Simulation summary

bare (110) face of tungsten, methoxo(methyl)bis(methylcyclopentadienyl)hafnium adsorbed on a full inhibitor layer of trimethoxy(propyl)silane (bound by Si(nPr)(OMe)3 → SiC5H13O2* + CH2O* + ½ H2; 2.0 per nm²), less one molecule per cell,, 1.48 nm² periodic slab model; r2SCAN+rVV10 (remark: the reference layer relaxed to a lower form); shortest distance from the molecule's C to the surface's W 2.16 Å; elevation of the precursor's Hf above the highest non-hydrogen atom of the undisturbed layer -0.6 Å; Bader charge of the adsorbate -1.10 e